Calculated properties

- gas-phase reaction TaCl4(NHiPr) → TaCl4(NH2) + propene: ωB97M-V//PBE0-D3(BJ) (remark: not checked against measurements) reaction enthalpy change, ΔH_rxn (298 K) 74.3 kJ/mol, reaction Gibbs energy, ΔrG, at T = 298 K and p = 1 bar 24 kJ/mol, reaction Gibbs energy, ΔrG, at T = 500 K and p = 1 bar -12 kJ/mol, reaction Gibbs energy, ΔrG, at T = 700 K and p = 1 bar -49 kJ/mol
- PF₃⁻ formation from RhH(PF₃) by gas-phase DEA with loss of neutral RhH: PBE0-D3(BJ)//ωB97X-D3(BJ) (remark: not checked against measurements) minimum energy thermochemically required for the reaction at 0 K 2.24 eV
- monoclinic Ga₂O₃, Oᵢ–Oᵢ complex, charge +2, at a 3-fold site of O, C1 symmetry, atom: the other of the defect's two O, with 2 O as neighbours: r2SCAN meta-GGA highest single-atom vibrational wavenumber with all other atoms frozen 745 cm-1, second-highest vibrational wavenumber from the single-atom partial Hessian (all other atoms frozen) 564 cm-1, Einstein wavenumber along the softest principal axis (all other atoms fixed) 361 cm-1
- (0001)-oriented α-Al₂O₃ with a hydroxylated surface (15.3 bridging OH sites/nm²), band of the O-H stretch of OH bonded to Mo (one mode per cell) at the reacting site after the step O-MoF5* + H2O → O-MoF4(OH)* + HF (earlier: MoF6 binds at O-H and loses F as HF), 1.4 nm² per periodic cell: DFT (PBEsol) (remark: the product may have lower forms) average bond length for the stretching mode 0.976 angstrom
- 3C-CSi, point defect B_C, 3C polytype, charge +1, spin 1, about C3v symmetry, nucleus: Si with 4 C at 1.88 to 1.89 Å, 3.64 Å from the atom with the most spin, mean of 3 alike: PBEsol on HSE06 geometries (remark: the ground state is unsure; the isotropic part lacks core polarization) ²⁹Si isotropic hyperfine coupling constant 2.86 MHz, anisotropic HF interaction constant b for ²⁹Si (defined by A∥ = a + 2b) -0.09 MHz
- amorphous SiO2 with 4.1 OH per nm², carrying the product of O-H* + Mo(PhEt)2 → O-Mo(PhEt)(PhEt·H)*, reaction Mo(PhEt)(PhEt·H)* + H2 → MoH(PhEt)(PhEt·H)* + H* (with that H on an atom that held the fragment), 1.45 nm² cell: r2SCAN+rVV10 (remark: not checked against measurements; a lower path may exist; a structure isn't fully relaxed; one patch of a glass that a learned potential made; the precursor's own reaction is doubtful; the saddle covers only part of the step; the slab has a lower form) Ea from the adsorbed state 1.07 eV, transition-state energy relative to the separated reactants 1.00 eV
- a bilayer of MoSSe (Se-Mo-S from the bottom) on MoSSe (S-Mo-Se from the bottom) midway between AbA BaB and AbA CbC stacking, sites lettered from the bottom, anions in capitals: optB86b-vdW (remark: not checked against measurements; sensitive to the choice of valence shells) ΔE_tot w.r.t. AbA BaB stacking 25.81 meV per unit cell, d_int (distance between the layers' facing atomic planes) 3.369 angstrom
- vapor-phase conversion of Sn(CH₃)₄ and AlH₃ into SnH(CH₃)₃ and AlH₂(CH₃) by exchange of ligands: transition-state theory with Eckart tunneling on PW6B95-D3(BJ)//ωB97X-D3(BJ) (remark: not checked against measurements) common logarithm of the high-pressure limiting rate coefficient in cm³ molecule⁻¹ s⁻¹ at 100 °C -15.7, common logarithm of the high-pressure limiting rate coefficient in cm³ molecule⁻¹ s⁻¹ at 200 °C -15.2, common logarithm of the high-pressure limiting rate coefficient in cm³ molecule⁻¹ s⁻¹ at 300 °C -14.8, common logarithm of the high-pressure limiting rate coefficient in cm³ molecule⁻¹ s⁻¹ at 400 °C -14.6
- a-In-Zn-O (cation ratio In:Zn = 1:1), In atom (bonded to 5 O; 3.76 Å from the defect) at an O vacancy holding two H (charge 0; as two H on metals; the missing O was bonded to 4 In; nearest metals In at 2.1 Å, In at 2.1 Å, In at 2.3 Å, In at 2.5 Å and In at 3.5 Å): r2SCAN meta-GGA (remark: not checked against measurements; a learned potential made the glass; includes a lasting rearrangement of the glass; with the core hole its sign may differ) initial-state contribution to the In 1s binding energy shift from the average over In atoms in the defect-free film 0.10 eV, defect-induced initial-state shift in the In 1s binding energy of the same atom -0.03 eV
- aqueous cleavage of the Si-O bond of Si(OSiH3)2(CH3)-OSiH3 (a cluster model of a low-k organosilicate) by HO2⁻ (keeping its O-O bond), 3 extra explicit H2O, [etchant] = 1 M, associative pathway: ωB97M-V/SMD//B3LYP-D4 (remark: this method missed its lab check) largest free energy barrier at 25 °C measured from the reactants or any preceding minimum 57.6 kJ/mol, log10(k_Eyring/s⁻¹) per bond at 25 °C with 1 mol/L etchant 2.7, common logarithm of the per-bond second-order rate constant k2 in L mol⁻¹ s⁻¹ (Eyring theory, 25 °C, infinite dilution) 2.7
- bare Ru(0001), reaction PhCOOH → C7H5O2* + H* (by C-H scission; PhCOOH = benzoic acid), 1.01 nm² cell: r2SCAN+rVV10 (remark: this method missed its lab check on barriers) Ea from the adsorbed state 0.88 eV, transition-state energy relative to the separated reactants -2.57 eV
- gas-phase proton-transfer reaction GaF₃ + N₂H₄ → Ga(NH₂NH)F₂ + HF: ωB97X-D3(BJ) newly formed Ga–N bond distance in product 1 1.80 angstrom, Mayer's bond order for the new gallium-nitrogen bond in the first-listed product 1.31, Ga Hirshfeld charge (first product) 0.71 e, newly formed H–F bond distance in product 2 0.93 angstrom, Mayer bond order of the new H-F bond in the second product 0.97
- Ge, As_Ge–Si_Ge complex, at the measured lattice, charge +1, atom: Si with 3 Ge at 2.41 Å and 1 As at 2.43 Å, part of the defect: r2SCAN ΔSCF (remark: such values missed their lab check; one k-point can split like atoms by about 0.3 eV; the frozen core may make Si's shifts 10 to 20% too large) Si 2p BE shift referenced to the silicon-on-germanium defect with charge 0 0.59 eV, initial-state component of the Si 2p XPS chemical shift, referenced to silicon substituting for germanium in the 0 charge state 0.60 eV, final-state component of the Si 2p CLS (vs. Si_Ge with q = 0) -0.01 eV
- Mo(110) at zero adsorbate coverage, etch step CH3Cl(g) → CH3 (on 3 Mo) + Cl (on 3 Mo) (CH3Cl breaking its C-Cl bond), 1.12 nm² slab cell: r2SCAN+rVV10 (remark: not checked against measurements) pre-reaction adsorption energy, negative for a bound state -0.82 eV, energy of reaction, separated reactants to product -3.60 eV
- gas-phase reaction TiF4 + SiH4 → TiHF3 + SiH3F: PBE0-D3(BJ) (remark: not checked against measurements) HTS − ΣH(separated reactants) at 298 K, one step 103.6 kJ/mol, entropy of activation at 298 K and 1 bar (elementary step, from separated reactants) -124 J/(mol K)
- gas-phase dissociative ionization e⁻ + ReO(OMe) → ReO⁺ + OCH3 + 2 e⁻: PBE0-D3(BJ)//ωB97X-D3(BJ) (remark: not checked against measurements; a ground state's spin is unsure) minimum energy thermochemically required for the reaction at 0 K 12.90 eV
- amorphous InGaZnO₄, Zn atom (bonded to 4 O; 2.63 Å from the defect) at an O vacancy (charge +2; the missing O was bonded to 1 Ga and 3 Zn; nearest metals Zn at 2.1 Å, Zn at 2.6 Å, Zn at 2.7 Å, Ga at 2.9 Å and In at 3.5 Å): LAK on r2SCAN geometries (remark: such values missed their lab check; a learned potential made the glass) ⁶⁷Zn quadrupolar coupling constant C_Q -32.1 MHz
- H-terminated Ge(110) except at the reaction site, reaction CH3* + H* → CH4(g) (recombinative desorption) at two bonded surface atoms (Ge-CH3 and Sn-H), in-plane supercell area 1.36 nm²: r2SCAN+rVV10 (remark: the surface rearranged as it relaxed) ΔZPE‡ -0.06 eV, ΔZPE of reaction (to separated products) 0.03 eV
- WSi2 (I4/mmm), (001) surface, outer planes as cut: Si/Si/W/Si at depths of 0.0/1.3/2.6/3.9 Å, axes: 3.2 × 3.2 × 7.9 Å: r2SCAN+rVV10//rev-vdW-DF2 (remark: not checked against measurements) work function 5.3 eV; vs observed: WSi2 (I4/mmm): work function 4.7 eV (approximate mid-value of reported values)
- CH₃* ⟶ CH₂* + H* at the Ni-terminated (100) facet of δ-phase Ni₂Si (lattice constants b < a < c): rev-vdW-DF2 (remark: not checked against measurements) reaction energy with each species adsorbed separately 0.46 eV
- a shorted capacitor of tetragonal (P4mm) KNbO3 (001) between TiN(001) electrodes, 17 cation planes thick, ending in KO, rock-salt TiN strained to fit the film, abrupt single-domain model, polarity named as it started: LDA on r2SCAN+rVV10 geometries (remark: not checked against measurements; the electrode is strained by up to 6.0%; the film lost most of its polarization as it relaxed; carriers spilled into the film in r2SCAN+rVV10, so barriers and fields reflect a pinned band edge, not the interface; rough, as the potential in the film isn't linear) out-of-plane electric field E_film (negative if opposed to the polarization P) 0.0 MV/cm
- gaseous Mo(allyl)2, name: bis(allyl)molybdenum: ωB97M-V//ωB97X-D3(BJ) (remark: not checked against measurements; a ground state's spin is unsure) vertical IE 6.70 eV, AIE 6.17 eV, EA (vertical) 0.18 eV, adiabatic electron affinity Eea 0.84 eV, anion vertical electron detachment energy (VEDE) 1.23 eV
- gaseous Pr(C2H12B2N)3 (C2H12B2N has SMILES [BH3-][N+]([BH3-])(C)C), from the crystal with space group P21/c, 4 formula units per primitive cell: rev-vdW-DF2 electric dipole moment 7.81 D
- hcp Ru(0001) / Y-terminated CrB-type YSi(010) junction, stack given from the bottom upwards, 16:6 matched surface cells, coherency strain up to 1.4%, azimuthal misorientation 23° between successive crystals' close-packed rows: r2SCAN meta-GGA (remark: an idealized interface) interface interlayer spacing, Ru below, YSi above 2.36 angstrom, minimum Ru–Si distance across the lower Ru/upper YSi interface 2.37 angstrom, minimum Ru–Y distance across the lower Ru/upper YSi interface 2.61 angstrom